Calculated properties

Task: estimate the r2SCAN+rVV10 result for the ligand transfer F* + HBr → Br* + HF, which hands Br to a top Zr atom (originally bonded to 6 F) on β-ZrF4(100) (1.54 nm² cell).
Answer: product-state length of the new Br-Zr bond 2.47 Å